First-principles data

crystal, space group, system, method, density of states within about 0.2 eV of the Fermi energy [states/eV per atom]
Ni3PdSi4, "P21/m, #11", "(010) facet, film thickness 6.8 Å", GGA-PBE, 0.365